Simulation summary

| crystal | space group | case | theory | remark | result |
|---|---|---|---|---|---|
| (11$\bar{2}$0) face of 4H-SiC, initially bare, after uptake of 3.7 I per square nanometre | - | reaction 1/2 I2(g) → I(surface), 1.07 nm² slab cell | r2SCAN+rVV10 | this method missed its lab check on metals | mean energy change of the reaction on going from zero to this coverage -1.57 eV; average ΔE of reaction over the coverage range from 1.9 per nm² to the present coverage -1.57 eV |
| monoclinic HfO2 | P21/c | N on O's site next to Zr on Hf's site, charge 0, spin 1/2, on the O site with 3 Hf at a mean 2.08 Å, about C1 symmetry, nucleus: O with 1 Zr at 2.04 Å and 2 Hf at 2.05 to 2.15 Å, 2.79 Å from the atom with the most spin | HSE06 | this charge is never the stable one; the sign means little, as η is near 1 | ¹⁷O quadrupolar coupling constant C$_Q$ 0.86 MHz; EFG asymmetry parameter η 0.93 |